First-principles data

When CaMgO2 (R-3m) (temperature: 300, grain: 20) is calculated with Boltzmann equation in r2SCAN, the mean κ_lat at T = 300 K obtained by solving the phonon Boltzmann equation with r2SCAN force constants is 14.79 W m⁻¹ K⁻¹, the minimum over directions of the lattice thermal conductivity κ_l at 300 K from r2SCAN Boltzmann transport is 14.05 W m⁻¹ K⁻¹, the κ_L anisotropy (max/min) at 300 K from the r²SCAN phonon BTE is 1.16, the mean relative spectral width of the phonon modes at 300 K from Boltzmann transport theory at the r²SCAN level is 1.76 %, the Wigner coherence term as a fraction of the total lattice thermal conductivity at 300 K (r2SCAN, Boltzmann transport) is 1.99 % and the mean phonon thermal conductivity κ_ph at 300 K and 20 nm grain size calculated with the r2SCAN functional is 7.4 W m⁻¹ K⁻¹.

When In2SiTe (I-42d) (temperature: 300) is calculated with Boltzmann equation in r2SCAN, the mean κ_lat at T = 300 K obtained by solving the phonon Boltzmann equation with r2SCAN force constants is 6.28 W m⁻¹ K⁻¹, the minimum over directions of the lattice thermal conductivity κ_l at 300 K from r2SCAN Boltzmann transport is 5.64 W m⁻¹ K⁻¹, the κ_L anisotropy (max/min) at 300 K from the r²SCAN phonon BTE is 1.17, the mean relative spectral width of the phonon modes at 300 K from Boltzmann transport theory at the r²SCAN level is 0.70 % and the Wigner coherence term as a fraction of the total lattice thermal conductivity at 300 K (r2SCAN, Boltzmann transport) is 1.00 %.

When 3C-SiC (F-43m) (temperature: 300, grain: 20) is calculated with Boltzmann equation in r2SCAN, the mean κ_lat at T = 300 K obtained by solving the phonon Boltzmann equation with r2SCAN force constants is 491.65 W m⁻¹ K⁻¹, the minimum over directions of the lattice thermal conductivity κ_l at 300 K from r2SCAN Boltzmann transport is 491.65 W m⁻¹ K⁻¹, the κ_L anisotropy (max/min) at 300 K from the r²SCAN phonon BTE is 1.00, the mean relative spectral width of the phonon modes at 300 K from Boltzmann transport theory at the r²SCAN level is 0.10 %, the Wigner coherence term as a fraction of the total lattice thermal conductivity at 300 K (r2SCAN, Boltzmann transport) is 1.00 % and the mean phonon thermal conductivity κ_ph at 300 K and 20 nm grain size calculated with the r2SCAN functional is 40.7 W m⁻¹ K⁻¹. Measurements on it find a thermal conductivity of 490 W/(m K) (β (3C), single crystal, 300 K).

When BeSi4S9 (P42/mnm) (temperature: 300) is calculated with Boltzmann equation in r2SCAN, the mean κ_lat at T = 300 K obtained by solving the phonon Boltzmann equation with r2SCAN force constants is 4.76 W m⁻¹ K⁻¹, the mean relative spectral width of the phonon modes at 300 K from Boltzmann transport theory at the r²SCAN level is 1.27 % and the Wigner coherence term as a fraction of the total lattice thermal conductivity at 300 K (r2SCAN, Boltzmann transport) is 11.31 %.

We ran Boltzmann equation in r2SCAN on Pd3Pt5Se8 (P-4) (temperature: 300, grain: 50) and found that its mean κ_lat at T = 300 K obtained by solving the phonon Boltzmann equation with r2SCAN force constants is 12.11 W m⁻¹ K⁻¹, its minimum over directions of the lattice thermal conductivity κ_l at 300 K from r2SCAN Boltzmann transport is 11.14 W m⁻¹ K⁻¹, its κ_L anisotropy (max/min) at 300 K from the r²SCAN phonon BTE is 1.13, its mean relative spectral width of the phonon modes at 300 K from Boltzmann transport theory at the r²SCAN level is 0.48 %, its Wigner coherence term as a fraction of the total lattice thermal conductivity at 300 K (r2SCAN, Boltzmann transport) is 0.89 % and its mean phonon thermal conductivity κ_ph at 300 K and 50 nm grain size calculated with the r2SCAN functional is 3.6 W m⁻¹ K⁻¹.

We ran Boltzmann equation in r2SCAN on GdYAl2O6 (Pmn21) (temperature: 300) (remark: without scattering by spins) and found that its mean κ_lat at T = 300 K obtained by solving the phonon Boltzmann equation with r2SCAN force constants is 8.79 W m⁻¹ K⁻¹, its smallest principal value of the lattice thermal conductivity tensor at 300 K calculated with the r²SCAN functional is 7.60 W m⁻¹ K⁻¹ and its κ_L anisotropy (max/min) at 300 K from the r²SCAN phonon BTE is 1.24.

We ran Boltzmann equation in r2SCAN on ZnGa2GeN4 (Pmn21) (temperature: 300) and found that its mean κ_lat at T = 300 K obtained by solving the phonon Boltzmann equation with r2SCAN force constants is 92.58 W m⁻¹ K⁻¹, its smallest principal value of the lattice thermal conductivity tensor at 300 K calculated with the r²SCAN functional is 90.3 W m⁻¹ K⁻¹, its κ_L anisotropy (max/min) at 300 K from the r²SCAN phonon BTE is 1.07, its mean relative spectral width of the phonon modes at 300 K from Boltzmann transport theory at the r²SCAN level is 0.45 % and its Wigner coherence term as a fraction of the total lattice thermal conductivity at 300 K (r2SCAN, Boltzmann transport) is 0.25 %.

We ran Boltzmann equation in r2SCAN on AgB3O5 (Pna21) (temperature: 300) (remark: relaxed again to a c axis 6% shorter than its try's) and found that its mean κ_lat at T = 300 K obtained by solving the phonon Boltzmann equation with r2SCAN force constants is 1.72 W m⁻¹ K⁻¹, its minimum over directions of the lattice thermal conductivity κ_l at 300 K from r2SCAN Boltzmann transport is 1.41 W m⁻¹ K⁻¹, its κ_L anisotropy (max/min) at 300 K from the r²SCAN phonon BTE is 1.64, its mean relative phonon linewidth at 300 K (r2SCAN) is 2.7 % and its relative coherence contribution to the lattice thermal conductivity at 300 K (r2SCAN) is 27 %.

When SrTeO3 (P21/c) (temperature: 300) is calculated with Boltzmann equation in r2SCAN, the mean κ_lat at T = 300 K obtained by solving the phonon Boltzmann equation with r2SCAN force constants is 1.97 W m⁻¹ K⁻¹, the minimum over directions of the lattice thermal conductivity κ_l at 300 K from r2SCAN Boltzmann transport is 1.53 W m⁻¹ K⁻¹, the κ_L anisotropy (max/min) at 300 K from the r²SCAN phonon BTE is 1.48, the mean relative phonon linewidth at 300 K (r2SCAN) is 3.4 % and the relative coherence contribution to the lattice thermal conductivity at 300 K (r2SCAN) is 15 %.

When SrBe11As2P6 (I-4m2) (temperature: 300) is calculated with Boltzmann equation in r2SCAN+rVV10, the mean κ_lat at T = 300 K obtained by solving the phonon Boltzmann equation with r2SCAN force constants is 9.01 W m⁻¹ K⁻¹, the mean phonon Γ/ω (r2SCAN+vdW, 300 K) is 1.2 % and the Wigner coherence term as a fraction of the total lattice thermal conductivity at 300 K (r2SCAN, Boltzmann transport) is 6.66 %.

We ran Boltzmann equation in r2SCAN+rVV10 on Tl2SrSb4Si4O20 (P-31m) (temperature: 300) and found that its mean κ_lat at T = 300 K obtained by solving the phonon Boltzmann equation with r2SCAN force constants is 7.98 W m⁻¹ K⁻¹, its minimum over directions of the lattice thermal conductivity κ_l at 300 K from r2SCAN Boltzmann transport is 0.50 W m⁻¹ K⁻¹, its κ_L anisotropy (max/min) at 300 K from the r²SCAN phonon BTE is 23.41, its mean relative spectral width of the phonon modes at 300 K from Boltzmann transport theory at the r²SCAN level is 1.20 % and its Wigner coherence term as a fraction of the total lattice thermal conductivity at 300 K (r2SCAN, Boltzmann transport) is 4.00 %.

When TlTaW2Se6 (P-62m) (temperature: 300) is calculated with Boltzmann equation in r2SCAN+rVV10, the mean κ_lat at T = 300 K obtained by solving the phonon Boltzmann equation with r2SCAN force constants is 5.24 W m⁻¹ K⁻¹, the minimum over directions of the lattice thermal conductivity κ_l at 300 K from r2SCAN Boltzmann transport is 0.69 W m⁻¹ K⁻¹, the κ_L anisotropy (max/min) at 300 K from the r²SCAN phonon BTE is 10.85, the mean relative spectral width of the phonon modes at 300 K from Boltzmann transport theory at the r²SCAN level is 0.60 % and the Wigner coherence term as a fraction of the total lattice thermal conductivity at 300 K (r2SCAN, Boltzmann transport) is 1.00 %.

We ran Boltzmann equation in r2SCAN on Na3TaNb2O6 (P-6m2) (temperature: 300) and found that its mean κ_lat at T = 300 K obtained by solving the phonon Boltzmann equation with r2SCAN force constants is 28.35 W m⁻¹ K⁻¹, its smallest principal value of the lattice thermal conductivity tensor at 300 K calculated with the r²SCAN functional is 3.99 W m⁻¹ K⁻¹, its ratio of the largest to the smallest principal lattice thermal conductivity at 300 K calculated with r2SCAN is 10.2, its mean relative phonon linewidth at 300 K (r2SCAN) is 0.9 % and its Wigner coherence term as a fraction of the total lattice thermal conductivity at 300 K (r2SCAN, Boltzmann transport) is 0.76 %.

When ordered Ge0.5Si0.5O2 (Cmmm) (temperature: 300, grain: 20) is calculated with Boltzmann equation in r2SCAN, the mean κ_lat at T = 300 K obtained by solving the phonon Boltzmann equation with r2SCAN force constants is 52.41 W m⁻¹ K⁻¹, the minimum over directions of the lattice thermal conductivity κ_l at 300 K from r2SCAN Boltzmann transport is 40.58 W m⁻¹ K⁻¹, the κ_L anisotropy (max/min) at 300 K from the r²SCAN phonon BTE is 1.67, the mean relative spectral width of the phonon modes at 300 K from Boltzmann transport theory at the r²SCAN level is 0.69 %, the Wigner coherence term as a fraction of the total lattice thermal conductivity at 300 K (r2SCAN, Boltzmann transport) is 0.65 % and the mean phonon thermal conductivity κ_ph at 300 K and 20 nm grain size calculated with the r2SCAN functional is 15.0 W m⁻¹ K⁻¹.

We ran Boltzmann equation in r2SCAN+rVV10 on AgAlGeTe4 (I-4) (temperature: 300) and found that its mean κ_lat at T = 300 K obtained by solving the phonon Boltzmann equation with r2SCAN force constants is 2.51 W m⁻¹ K⁻¹, its minimum over directions of the lattice thermal conductivity κ_l at 300 K from r2SCAN Boltzmann transport is 2.48 W m⁻¹ K⁻¹, its κ_L anisotropy (max/min) at 300 K from the r²SCAN phonon BTE is 1.03, its mean relative spectral width of the phonon modes at 300 K from Boltzmann transport theory at the r²SCAN level is 1.46 % and its Wigner coherence term as a fraction of the total lattice thermal conductivity at 300 K (r2SCAN, Boltzmann transport) is 1.89 %.

When Cu2HfSe3 (C2/m) (temperature: 300) is calculated with Boltzmann equation in r2SCAN+rVV10, the mean κ_lat at T = 300 K obtained by solving the phonon Boltzmann equation with r2SCAN force constants is 1.74 W m⁻¹ K⁻¹, the minimum over directions of the lattice thermal conductivity κ_l at 300 K from r2SCAN Boltzmann transport is 1.13 W m⁻¹ K⁻¹, the κ_L anisotropy (max/min) at 300 K from the r²SCAN phonon BTE is 1.93, the mean relative spectral width of the phonon modes at 300 K from Boltzmann transport theory at the r²SCAN level is 4.70 % and the Wigner coherence term as a fraction of the total lattice thermal conductivity at 300 K (r2SCAN, Boltzmann transport) is 8.00 %.

When ordered Cd0.5Zn0.5Sb2 (P41) (temperature: 300) is calculated with Boltzmann equation in r2SCAN, the mean κ_lat at T = 300 K obtained by solving the phonon Boltzmann equation with r2SCAN force constants is 4.06 W m⁻¹ K⁻¹, the minimum over directions of the lattice thermal conductivity κ_l at 300 K from r2SCAN Boltzmann transport is 3.51 W m⁻¹ K⁻¹, the κ_L anisotropy (max/min) at 300 K from the r²SCAN phonon BTE is 1.23, the mean relative spectral width of the phonon modes at 300 K from Boltzmann transport theory at the r²SCAN level is 1.35 % and the Wigner coherence term as a fraction of the total lattice thermal conductivity at 300 K (r2SCAN, Boltzmann transport) is 2.18 %.

We ran Boltzmann equation in r2SCAN on BeGeN2 (P-42c) (temperature: 300) and found that its mean κ_lat at T = 300 K obtained by solving the phonon Boltzmann equation with r2SCAN force constants is 71.25 W m⁻¹ K⁻¹, its smallest principal value of the lattice thermal conductivity tensor at 300 K calculated with the r²SCAN functional is 68.0 W m⁻¹ K⁻¹, its κ_L anisotropy (max/min) at 300 K from the r²SCAN phonon BTE is 1.14 and its mean relative spectral width of the phonon modes at 300 K from Boltzmann transport theory at the r²SCAN level is 0.22 %.

When RbK2InAs2 (Ibam) (temperature: 300) is calculated with Boltzmann equation in r2SCAN+rVV10, the mean κ_lat at T = 300 K obtained by solving the phonon Boltzmann equation with r2SCAN force constants is 0.66 W m⁻¹ K⁻¹, the minimum over directions of the lattice thermal conductivity κ_l at 300 K from r2SCAN Boltzmann transport is 0.60 W m⁻¹ K⁻¹, the κ_L anisotropy (max/min) at 300 K from the r²SCAN phonon BTE is 1.17, the mean phonon Γ/ω (r2SCAN+vdW, 300 K) is 4.7 % and the relative coherence contribution to the lattice thermal conductivity at 300 K (dispersion-corrected r2SCAN) is 23 %.

When Cu2MgGeTe4 (I-42m) (temperature: 300) is calculated with Boltzmann equation in r2SCAN, the mean κ_lat at T = 300 K obtained by solving the phonon Boltzmann equation with r2SCAN force constants is 6.40 W m⁻¹ K⁻¹, the minimum over directions of the lattice thermal conductivity κ_l at 300 K from r2SCAN Boltzmann transport is 5.53 W m⁻¹ K⁻¹, the κ_L anisotropy (max/min) at 300 K from the r²SCAN phonon BTE is 1.24, the mean relative spectral width of the phonon modes at 300 K from Boltzmann transport theory at the r²SCAN level is 1.36 % and the Wigner coherence term as a fraction of the total lattice thermal conductivity at 300 K (r2SCAN, Boltzmann transport) is 1.32 %.

We ran Boltzmann equation in r2SCAN on ThMgSbN (P4/nmm) (temperature: 300) and found that its mean κ_lat at T = 300 K obtained by solving the phonon Boltzmann equation with r2SCAN force constants is 7.24 W m⁻¹ K⁻¹, its smallest principal value of the lattice thermal conductivity tensor at 300 K calculated with the r²SCAN functional is 2.80 W m⁻¹ K⁻¹, its ratio of the largest to the smallest principal lattice thermal conductivity at 300 K calculated with r2SCAN is 3.4, its mean relative phonon linewidth at 300 K (r2SCAN) is 1.3 % and its Wigner coherence term as a fraction of the total lattice thermal conductivity at 300 K (r2SCAN, Boltzmann transport) is 1.81 %.

When K3InSb2 (Ibam) (temperature: 300) is calculated with Boltzmann equation in r2SCAN+rVV10, the mean κ_lat at T = 300 K obtained by solving the phonon Boltzmann equation with r2SCAN force constants is 0.64 W m⁻¹ K⁻¹, the minimum over directions of the lattice thermal conductivity κ_l at 300 K from r2SCAN Boltzmann transport is 0.50 W m⁻¹ K⁻¹, the κ_L anisotropy (max/min) at 300 K from the r²SCAN phonon BTE is 1.44, the mean phonon Γ/ω (r2SCAN+vdW, 300 K) is 4.4 % and the relative coherence contribution to the lattice thermal conductivity at 300 K (dispersion-corrected r2SCAN) is 20 %.

We ran Boltzmann equation in r2SCAN+rVV10 on NbWReS6 (P21/m) (temperature: 300) and found that its mean κ_lat at T = 300 K obtained by solving the phonon Boltzmann equation with r2SCAN force constants is 57.58 W m⁻¹ K⁻¹, its mean relative spectral width of the phonon modes at 300 K from Boltzmann transport theory at the r²SCAN level is 0.17 % and its Wigner coherence term as a fraction of the total lattice thermal conductivity at 300 K (r2SCAN, Boltzmann transport) is 0.11 %.

We ran Boltzmann equation in r2SCAN on Sr3Mg3Pt5TiO18 (C2) (temperature: 300) and found that its mean κ_lat at T = 300 K obtained by solving the phonon Boltzmann equation with r2SCAN force constants is 7.79 W m⁻¹ K⁻¹, its smallest principal value of the lattice thermal conductivity tensor at 300 K calculated with the r²SCAN functional is 2.80 W m⁻¹ K⁻¹, its ratio of the largest to the smallest principal lattice thermal conductivity at 300 K calculated with r2SCAN is 3.8 and its mean relative phonon linewidth at 300 K (r2SCAN) is 1.3 %.